{"compound": "tetragonal Ti₃Rh₂Pd", "space_group": "P4/mmm, tetragonal", "system": "(101) surface plane, 11.2-Å-thick slab", "method": "r²SCAN", "mean nearest-neighbour distance [Å]": 2.572, "slab thickness between the outermost nuclei [Å]": 10.05, "minimum distance between any two atoms [Å]": 2.469}
{"compound": "rhombohedral KGdS₂", "space_group": "R-3m, rhombohedral", "system": "(11-20) surface plane, 4.0-Å-thick slab", "method": "GGA-PBEsol", "mean nearest-neighbour distance [Å]": 2.720, "slab thickness between the outermost nuclei [Å]": 2.268, "minimum distance between any two atoms [Å]": 2.579}
{"compound": "Sc2PdCu2", "space_group": "P4/mbm", "system": "(101) surface, 12.3 Å film", "method": "r²SCAN", "mean nearest-neighbour distance [Å]": 2.513, "slab thickness between the outermost nuclei [Å]": 11.55, "minimum distance between any two atoms [Å]": 2.298}
{"compound": "CdZn2O3", "space_group": "I-4m2", "system": "(100) surface, 5.0 Å film", "method": "HSE", "mean nearest-neighbour distance [Å]": 1.948, "slab thickness between the outermost nuclei [Å]": 3.364, "minimum distance between any two atoms [Å]": 1.867}
{"compound": "rhombohedral La₂RuAlO₆", "space_group": "R-3, rhombohedral", "system": "(11-20) surface plane, 11.1-Å-thick slab", "method": "r²SCAN", "mean nearest-neighbour distance [Å]": 1.989, "slab thickness between the outermost nuclei [Å]": 10.51, "minimum distance between any two atoms [Å]": 1.800}
{"compound": "BaTiS4", "space_group": "C2/c", "system": "(001) surface, 11.1 Å film", "method": "HSE", "mean nearest-neighbour distance [Å]": 2.308, "slab thickness between the outermost nuclei [Å]": 10.33, "minimum distance between any two atoms [Å]": 2.064}
{"compound": "YbTl₃", "system": "thin (111)-oriented layer, thickness ≈ 8 Å, Pb substituted for the outermost Tl", "method": "GGA-PBEsol", "mean nearest-neighbour distance [Å]": 3.322, "thickness d from the bottommost to the topmost atom [Å]": 5.649, "nearest-neighbour distance from a substitution site to the rest of the slab [Å]": 3.329}
{"compound": "tetragonal Mg₅La₂Sc", "space_group": "I4/mmm, tetragonal", "system": "(100) surface plane, 7.5-Å-thick slab", "method": "r²SCAN", "mean nearest-neighbour distance [Å]": 3.103, "minimum distance between any two atoms [Å]": 2.962}
{"compound": "orthorhombic CuSbSe", "space_group": "Pnma, orthorhombic", "system": "(010) surface plane, 10.2-Å-thick slab", "method": "r²SCAN", "mean nearest-neighbour distance [Å]": 2.429, "slab thickness between the outermost nuclei [Å]": 8.717, "minimum distance between any two atoms [Å]": 2.330}
{"compound": "tetragonal RhNi₄Cu₄", "space_group": "I4/mmm, tetragonal", "system": "(100) surface plane, 7.6-Å-thick slab", "method": "r²SCAN", "mean nearest-neighbour distance [Å]": 2.421, "slab thickness between the outermost nuclei [Å]": 6.080, "minimum distance between any two atoms [Å]": 2.383}
{"compound": "trigonal GaAl₃AsSb₃", "space_group": "P3m1, trigonal", "system": "(11-20) surface plane, 8.5-Å-thick slab", "method": "r²SCAN", "mean nearest-neighbour distance [Å]": 2.564, "slab thickness between the outermost nuclei [Å]": 7.111, "minimum distance between any two atoms [Å]": 2.401}
{"compound": "orthorhombic Sr₃SiO", "space_group": "Pnma, orthorhombic", "system": "(100) surface plane, 7.1-Å-thick slab", "method": "HSE", "mean nearest-neighbour distance [Å]": 2.591, "slab thickness between the outermost nuclei [Å]": 6.077, "minimum distance between any two atoms [Å]": 2.390}
{"compound": "monoclinic Hf₂TaTe₆", "space_group": "C2/m, monoclinic", "system": "ultrathin sheet, 2L", "method": "r2SCAN+D3(BJ)", "mean nearest-neighbour distance [Å]": 2.837, "thickness d from the bottommost to the topmost atom [Å]": 10.56, "mean interlayer d-spacing [Å]": 6.985}
{"compound": "CaNiAl", "system": "thin (010)-oriented layer, approximately 8 Å thick, indexed in the ordered unit cell, with Pt on the outermost Ni sites", "method": "GGA-PBEsol", "mean nearest-neighbour distance [Å]": 2.590, "thickness d from the bottommost to the topmost atom [Å]": 6.584, "nearest-neighbour distance from a substitution site to the rest of the slab [Å]": 2.436}
{"compound": "tetragonal Ir₃RhAl₄", "space_group": "I4/mmm, tetragonal", "system": "(100) surface plane, 10.6-Å-thick slab", "method": "r²SCAN", "mean nearest-neighbour distance [Å]": 2.536, "slab thickness between the outermost nuclei [Å]": 8.704, "minimum distance between any two atoms [Å]": 2.483}
{"compound": "tetragonal SrRhZn", "space_group": "P4/nmm, tetragonal", "system": "(100) surface plane, 11.2-Å-thick slab", "method": "r²SCAN", "mean nearest-neighbour distance [Å]": 2.647, "slab thickness between the outermost nuclei [Å]": 9.346, "minimum distance between any two atoms [Å]": 2.443}
{"compound": "monoclinic CsVSe₂", "space_group": "C2/c, monoclinic", "system": "(001) surface plane, 8.0-Å-thick slab", "method": "r²SCAN", "mean nearest-neighbour distance [Å]": 2.697, "slab thickness between the outermost nuclei [Å]": 7.307, "minimum distance between any two atoms [Å]": 2.253}
{"compound": "orthorhombic Fe₂CoPt₃", "space_group": "Cmmm, orthorhombic", "system": "(010) surface plane, 17.0-Å-thick slab", "method": "r²SCAN", "mean nearest-neighbour distance [Å]": 2.649, "slab thickness between the outermost nuclei [Å]": 15.35, "minimum distance between any two atoms [Å]": 2.615}
{"compound": "D019 Ti₃Sn", "space_group": "P6₃/mmc, hexagonal", "system": "(10-10) surface plane, 10.1-Å-thick slab", "method": "r²SCAN", "mean nearest-neighbour distance [Å]": 2.842, "slab thickness between the outermost nuclei [Å]": 8.652, "minimum distance between any two atoms [Å]": 2.791}
{"compound": "orthorhombic RaBiO₂I", "space_group": "Cmcm, orthorhombic", "system": "(100) surface plane, 6.2-Å-thick slab", "method": "GGA-PBEsol", "mean nearest-neighbour distance [Å]": 2.520, "slab thickness between the outermost nuclei [Å]": 10.06, "minimum distance between any two atoms [Å]": 2.079}
{"compound": "orthorhombic Ba₂SnBi₂", "space_group": "Cmc2₁, orthorhombic", "system": "(100) surface plane, 7.0-Å-thick slab", "method": "HSE", "mean nearest-neighbour distance [Å]": 3.180, "slab thickness between the outermost nuclei [Å]": 5.738, "minimum distance between any two atoms [Å]": 2.938}
{"compound": "rhombohedral BaCa₆", "space_group": "R-3, rhombohedral", "system": "(11-20) surface plane, 8.2-Å-thick slab", "method": "GGA-PBEsol", "mean nearest-neighbour distance [Å]": 3.693, "slab thickness between the outermost nuclei [Å]": 6.802, "minimum distance between any two atoms [Å]": 3.631}
{"compound": "tetragonal LaRhAsO", "space_group": "P4/nmm, tetragonal", "system": "(100) surface plane, 6.1-Å-thick slab", "method": "r²SCAN", "mean nearest-neighbour distance [Å]": 2.333, "slab thickness between the outermost nuclei [Å]": 4.250, "minimum distance between any two atoms [Å]": 2.275}
{"compound": "orthorhombic MnFe₂Co₈Ni", "space_group": "Cmm2, orthorhombic", "system": "(010) surface plane, 10.5-Å-thick slab", "method": "GGA-PBEsol", "mean nearest-neighbour distance [Å]": 2.416, "slab thickness between the outermost nuclei [Å]": 8.949, "minimum distance between any two atoms [Å]": 2.397}
{"compound": "HfZr₂Ag", "system": "thin (110)-oriented layer, thickness ≈ 9 Å, Ti substituted for the outermost Zr", "method": "GGA-PBEsol", "mean nearest-neighbour distance [Å]": 2.873, "thickness d from the bottommost to the topmost atom [Å]": 6.492, "nearest-neighbour distance from a substitution site to the rest of the slab [Å]": 2.827}
{"compound": "rhombohedral Y₂CBr₂", "space_group": "R-3m, rhombohedral", "system": "ultrathin sheet, 3L", "method": "HSE06+D3", "mean nearest-neighbour distance [Å]": 2.674, "thickness d from the bottommost to the topmost atom [Å]": 26.21, "mean interlayer d-spacing [Å]": 9.862}
{"compound": "cubic Ti₃Te", "space_group": "Pm-3m, cubic", "system": "(111) surface plane, 7.1-Å-thick slab", "method": "r²SCAN", "mean nearest-neighbour distance [Å]": 2.837, "slab thickness between the outermost nuclei [Å]": 5.128, "minimum distance between any two atoms [Å]": 2.817}
{"compound": "NaBa2RuO6", "space_group": "Fm-3m", "system": "(110) surface, 8.7 Å film", "method": "r²SCAN", "mean nearest-neighbour distance [Å]": 2.084, "slab thickness between the outermost nuclei [Å]": 8.219, "minimum distance between any two atoms [Å]": 1.767}
{"compound": "tetragonal Mo₃Cr₄", "space_group": "I4/mmm, tetragonal", "system": "(110) surface plane, 4.2-Å-thick slab", "method": "r²SCAN", "mean nearest-neighbour distance [Å]": 2.303, "slab thickness between the outermost nuclei [Å]": 2.041, "minimum distance between any two atoms [Å]": 2.220}
{"compound": "monoclinic Nb₂CoSi₂", "space_group": "C2/m, monoclinic", "system": "(010) surface plane, 7.3-Å-thick slab", "method": "r²SCAN", "mean nearest-neighbour distance [Å]": 2.360, "slab thickness between the outermost nuclei [Å]": 6.006, "minimum distance between any two atoms [Å]": 2.147}
{"compound": "orthorhombic Rb₂PdSSe", "space_group": "Cmc2₁, orthorhombic", "system": "(100) surface plane, 7.4-Å-thick slab", "method": "HSE", "mean nearest-neighbour distance [Å]": 2.682, "slab thickness between the outermost nuclei [Å]": 6.514, "minimum distance between any two atoms [Å]": 2.232}
{"compound": "UCoAl", "space_group": "P-62m", "system": "(10-10) surface, 11.2 Å film", "method": "GGA-PBEsol", "mean nearest-neighbour distance [Å]": 2.510, "slab thickness between the outermost nuclei [Å]": 9.882, "minimum distance between any two atoms [Å]": 2.409}